Simulation summary

- aluminum nitride (AlN), pair made of substitutional magnesium on the aluminum site and substitutional calcium on the aluminum site, ground-state structure at each charge state q: DFT-r2SCAN (remark: the spin is unsure; not checked against measurements) trace of the relaxation volume tensor for q = +1, E_F at the VBM 16.9 Å3, defect relaxation volume in charge state +1 at E_F = E_CBM 23.6 Å3, sensitivity of the defect formation energy to biaxial tensile strain in the (001) plane, charge state +1, electron chemical potential at the VBM -330 meV/%, strain derivative of the defect formation energy under uniaxial tension along [100], charge state +1, Fermi level at the VBM -118 meV/%
- Si-C bond oxidation of Si(OH)2F-CH2SiH3 (cluster model for SiC or SiCO) by aqueous peroxyacetic acid, alternative path (not the lowest found) via multi-step oxidation, 3 extra explicit waters, 1 M etchant: PBE0-D3(BJ)/SMD//B3LYP-D4 (remark: this method missed its lab check) ΔG‡ at 25 °C (maximum rise in G from the reactants or any prior minimum) 131.8 kJ/mol
- reaction Ni(tmeda)Cl2(g) + 3 Al(CH3)3(g) → NiAl(s) + 2 Al(CH3)2Cl(g) + tmeda(g) + 5 CH3(g), tmeda: tetramethylethylenediamine: ωB97M-V with measured sublimation enthalpies and rev-vdW-DF2's formation energy of the solid (remark: this method missed its lab check) ΔH_r at 298 K 6.22 eV
- amorphous oxide with a metal composition of In:Ga:Zn = 3:2:1, Zn atom (bonded to 4 O; 2.04 Å from the defect) at an O vacancy with one H 3.5 Å away (charge -1; as H on metal; the missing O was bonded to 1 Ga and 3 Zn; the metals nearest to the vacant site are Zn at 1.5 Å, Ga at 1.7 Å, Zn at 2.0 Å, In at 3.3 Å and Ga at 3.5 Å): DFT-r2SCAN (remark: not checked against measurements; a learned potential made the glass; metals trap two of the electrons, and in HSE06 such forms are almost never as stable as charge +1; without the cell's charged background, about 0.2 eV higher per unit of positive charge; with the core hole its sign may differ) initial-state contribution to the Zn 1s binding energy shift from the average over Zn atoms in the defect-free film 0.18 eV, Zn 1s binding energy shift without final-state effects, relative to the same atom in the absence of the defect 0.51 eV
- amorphous oxide with a metal composition of In:Ga:Zn = 2:1:3, O atom (neighbours Ga at 1.92 Å (which has 5 O), Zn at 1.98 Å (5 O), Zn at 1.98 Å (4 O), Ga at 2.14 Å (4 O); 2.7 Å from the defect) at an O vacancy (charge 0; the missing O was bonded to 1 In, 1 Ga and 2 Zn; nearest metals Ga at 1.7 Å, In at 1.9 Å, Zn at 2.0 Å, Zn at 2.6 Å and Ga at 2.8 Å), convolved with a 1 eV broadening function, energies calibrated on the observed peak of ZnO: r2SCAN with half a core hole (remark: not checked against measurements; a learned potential made the glass; it may ionize in a larger cell) peak absorption cross section at the oxygen K edge (1st peak out of 3) 0.94 Mb, absolute height of the 2nd of 3 peaks in the oxygen K-edge absorption spectrum 0.91 Mb, σ_abs at the 3rd of 3 O K-edge peaks 1.05 Mb
- TiO2 (amorphous), one N2 molecule, site of lowest insertion energy in one supercell, nearest atom of the unperturbed glass 2.24 Å from its center, tightest contact N–Ti 2.36 Å: PBE0-D3(BJ) on r2SCAN+rVV10 geometries (remark: not checked against measurements; a learned potential made the glass; bonds of the glass change) binding energy of the dissolved species in the host (free gas as zero, negative if bound) 1.38 eV
- bare β-Ga2O3(010), C atom (in C2H6N; bonded to 3 H and N; one of 2 alike) of the adsorbed product of the step Hf(NMe2)4 → Hf(NMe2)3* + NMe2*, coverage 0.73 per nm²: r2SCAN on r2SCAN+rVV10 geometries (remark: the surface is metastable, as it has a lower form; the product may have lower forms) Q_Bader of C (ground state) 0.27 e, Bader charge on C in the core-hole state, including the charge of the hole -0.80 e, ΔN_Bader of the adsorbate (core-hole state minus ground state, overestimates charge transfer) 0.19, initial-state C 1s CLS range over like atoms (max − min) 0.10 eV
- CH3CHI adsorbed on Mo(110) precovered with 8.9 Cl per nm², 1.12 nm² cell: rev-vdW-DF2 (remark: this method missed its lab check on clean surfaces; the layer rearranges into a higher form than its reference, and a lower one may exist) formation energy relative to CH4(g), HI(g) and H2(g) 2.54 eV